r²SCAN gives LaAgMo2O8 (I-4) (at 5 GPa) a lowest zone-centre optic mode frequency (negative when imaginary) of 81.89 cm^-1, a ⟨ε_∞⟩ of 4.743, a directionally averaged long-wavelength refractive index of 2.178 and a birefringence Δn (n_e − n_o) of -0.042.
GGA-PBEsol gives rubidium scandium telluride (RbScTe2) (P63/mmc) a total (electronic + ionic) dielectric constant of 16.1.
MACE-MPA-0 (machine-learned potential) predicts that barium strontium copper antimonide (BaSrCuSb2) (Cmc21) (remark: without LO-TO splitting) has a highest optical phonon frequency at Γ of 138 cm^-1.
r2SCAN+rVV10 predicts that Pb2 S3 Se1 Sn2 (R-3m) (-1.5% uniaxial deformation along [0001]) has a strain energy of 0.956 meV atom⁻¹ and a uniaxial normal stress (compression negative) of -0.782 GPa.
PET-OMat-S (machine-learned potential) predicts that intermetallic CoNi3 (I4/mmm) has a Hill shear modulus of 96.86 GPa, a Hill-averaged Young's modulus of 248.8 GPa, an elastic stiffness coefficient c11 of 269.4 GPa, an elastic stiffness coefficient c12 of 153.6 GPa, an elastic stiffness coefficient c13 of 152.8 GPa and an elastic stiffness coefficient c33 of 270.8 GPa.
HSE predicts that intermetallic CdLaYAl (F-43m) (remark: without LO-TO splitting) has a highest optical phonon frequency at Γ of 201 cm^-1.
mBEEF predicts that Au1 O2 Rb5 Te1 (P4/mmm) has a conduction-band effective mass of 0.98 m₀.
PET-OMAD-S (machine-learned potential) predicts that intermetallic PtCu2Al (P4/mmm) (remark: without LO-TO splitting) has a highest optical phonon frequency at Γ of 278 cm^-1.